- β-Si3N4, Si-site Ce (CeSi): DFT-HSE06 distance from the Ce atom to its nearest neighbour, N (charge -2) 2.29 Å, displacement of the Ce atom from the lattice site (charge -2) 2.30 Å